| Formula | Case | Functional | Remark | Lowest segregation energy relative to an interstitial site in bulk Al₃Sc (negative = favored) [eV] |
|---|---|---|---|---|
| C_i at the Al₃Sc(111)/TiN(111) CSL interface (N-terminated TiN) | 0.87 nm² of interface per solute atom, surface cell ratio 1:4, relative rotation 0°, residual TiN strain -3.4% / -3.4% | RPBE | not checked against measurements; an idealized interface, with no sites tried inside the TiN | -0.10 |
| interstitial F at the coincidence interface of Al3Sc(111) with N-terminated wurtzite AlN(000-1) | one solute atom per 1.16 nm², matched at 4:13 surface cells, rotated by 13.9°, AlN strained by 3.2% and 3.2% | r²SCAN | not checked against measurements; an idealized interface, with no sites tried inside the AlN | -2.31 |